Q: What does r²SCAN-D4//ωB97X-D3(BJ) give for the gas-phase dissociative ionization e⁻ + IrCp(CO)(py) → IrCp(py)⁺ (rearranged) + CO + 2 e⁻ (py: pyridine) (remark: not checked against measurements)?
A: The thermochemical threshold energy at 0 K is 8.27 eV.

Task: estimate the DFT (r2SCAN) result for Al at the coincidence interface of Rh(111) with Si-terminated 3C-SiC(111) (one solute atom per 0.75 nm², matched at 4:3 surface cells, rotated by 30°, SiC strained by 0.7% and 0.7%) (remark: not checked against measurements; an idealized interface, with no sites tried inside the SiC; the conductor would break within itself first; includes a transfer of charge that parted faces wouldn't have).
Answer: free-surface segregation energy from a substitutional site in bulk Rh (negative if bound) (solute on the SiC fracture surface) 0.75 eV

Task: estimate the HSE06 on r²SCAN geometries result for a Ga atom (neighbours O at 1.88, 1.89, 1.94 and 2.30 Å; H at 1.66 Å; nearest metal Zn at 2.96 Å; 1.66 Å from the defect) at an O vacancy holding one H (charge 0; as H on metal; the missing O was bonded to 2 Ga and 1 Zn; nearest metals Zn at 1.9 Å, Ga at 2.0 Å, Ga at 2.0 Å, Zn at 2.5 Å and Ga at 3.3 Å) in amorphous ternary oxide containing gallium and zinc in a mole ratio of 1 to 2 (remark: not checked against measurements; a learned potential made the glass; it may ionize in a larger cell; this method's Ga and In couplings were 30 to 70% too small in two measured radicals; the isotropic part lacks core polarization; this form is never the stable one in HSE06).
Answer: isotropic ⁶⁹Ga hyperfine coupling 419 MHz, principal ⁶⁹Ga hyperfine value (smallest in size) 407 MHz, principal ⁶⁹Ga hyperfine value (middle in size) 407 MHz and principal ⁶⁹Ga hyperfine value (largest in size) 444 MHz

Task: estimate the transition-state theory on r²SCAN+rVV10 result for tricarbonyl(1,3-cyclohexadiene)ruthenium adsorbed on methylated a-SiO2 (SiOCH model) with 2.8 Si-CH3 and 1.4 OH per nm² (lateral cell area 1.45 nm², under 10 Pa of gas) (remark: not checked against measurements; one patch of a glass that a learned potential made; the slab may have a lower form).
Answer: log10 of the equilibrium fractional coverage by the intact molecule, ignoring reactions (250 °C) -8.6

Q: What does hybrid DFT (HSE06) give for C on O's site in HfO2 in Pca21 (charge +1, spin 1/2, on the O site with 4 Hf at a mean 2.18 Å, about C1 symmetry, nucleus: Hf with 7 O at 2.04 to 2.25 Å, 4.52 Å from the atom with the most spin) (remark: the electron may be partly the host's own)?
A: The net spin on the atom (in its Voronoi cell) is 0.005 electrons, the net p spin on the atom (in its PAW sphere) is 0.001 electrons and the net d spin on the atom (in its PAW sphere) is 0.005 electrons.

Q: What does PBEsol at r²SCAN's lattice give for F on O's site next to a vacancy of Si in Si2N2O in Cmc21 (charge -3, C1 symmetry, atom: the defect's F, with 1 Si as neighbours)?
A: The single-atom (Einstein) wavenumber (stiffest axis, with all other atoms held) is 710 cm-1.

Q: What does PBE0-D3(BJ)//ωB97X-D3(BJ) give for the gas-phase dissociation Mo(PhEt)(CO) → Mo(PhEt) + CO (PhEt: ethylbenzene) (remark: not checked against measurements)?
A: The bond dissociation energy at 0 K is 2.22 eV.

Task: estimate the rev-vdW-DF2 result for a cluster of 3 Cu atoms on Si(111) with each top Si atom bonded to one CH3 (most stable configuration found, no reaction with the surface) (remark: the same calculation in r2SCAN+rVV10 missed its lab check; an atom lies within the surface; may include a change of the surface itself; includes the cost of raising sunken adatoms to the surface).
Answer: binding energy per atom against isolated adatoms (positive if bound) -0.29 eV and energy to detach one atom as an isolated adatom -0.15 eV

Q: What does DFT (PBEsol) give for zinc blende GaN with Ca on 6.25% of the cation sites and compensating vacancies on 2.08% of the N sites (stress-free, one quasi-random Ga45Ca3N47 cell) (remark: not checked against measurements)?
A: The energy relative to the wurtzite phase is 19.9 meV per formula unit.

Task: estimate the rev-vdW-DF2 result for BHBr adsorbed on Mo(110).
Answer: shortest bond from adsorbate B to surface Mo 2.13 Å, shortest bond from adsorbate H to surface Mo 1.97 Å, shortest bond from adsorbate Br to surface Mo 2.82 Å, B-H bond length within the adsorbate 1.27 Å and B-Br bond length within the adsorbate 2.00 Å

Task: estimate the rev-vdW-DF2 result for Al(Me-amd)Cl2 on IrAl(110) terminated by both Al and Ir (Me-amd: N,N'-dimethylacetamidinate).
Answer: shortest bond from adsorbate Al to surface Ir 2.42 Å, shortest bond from adsorbate Al to surface Al 2.92 Å, shortest bond from adsorbate N to surface Al 2.05 Å, shortest bond from adsorbate N to surface Ir 2.15 Å, shortest bond from adsorbate Cl to surface Al 2.75 Å and Al-N bond length within the adsorbate 2.07 Å

Task: estimate the rev-vdW-DF2 result for SiH2Cl2 adsorbed on θ-TaN(0001), with a full layer of NH in the places of the next N (coverage 1.12 per nm², intact) (remark: not checked against measurements; an idealized termination).
Answer: adsorption energy (negative if bound) -0.32 eV